First-principles data

At the HSE06-D3(BJ)//r²SCAN+rVV10 with a ωB97M-V cluster correction level, the etch step (*O)2SiF2 + HF(g) + iPrOH(g) → (*O)SiF3 + *OH + CH3(CH(CH3)(OH))(g) (HF breaking the Si-O back bond, with iPrOH as the proton's relay; once the site has reacted with 1 HF) on amorphous SiO₂ with a surface OH density of 4.1 nm⁻² (1.45 nm² slab cell, reaction at the Si with starting bonds of 1.57 and 1.58 Å to F and 1.60 and 1.61 Å to O, of which the 1.61 Å one is cleaved) (remark: r2SCAN+rVV10 missed its lab check on barriers; one patch of a glass that a learned potential made; one site of one small amorphous model; the surface is metastable, as it has a lower form) shows a forward barrier from the adsorbed state of 0.49 eV, a saddle-point energy relative to the separated-reactant asymptote of -0.96 eV, a ΔE‡_rev (adsorbed products → TS) of 0.31 eV and a max(E_later − E_earlier) over all pairs of states on the reaction pathway, desorption included of 0.87 eV.

According to HSE06-D3(BJ)//r²SCAN+rVV10 with a CCSD(T) cluster correction, the reaction AsH2* + H* → AsH* + H2(g) (elimination from an adsorbed fragment; the group's H leaves with the other site's H, and its As atom bonds to that site) at the two atoms of one dimer (Si-AsH2 and Si-H) on Si(001)-(2×1) with all other surface sites capped by H (2.36 nm² surface cell) (remark: not checked against measurements; a structure isn't fully relaxed) has an activation energy barrier (Ea) of 2.61 eV and a ΔE‡_rev (adsorbed products) of 1.67 eV.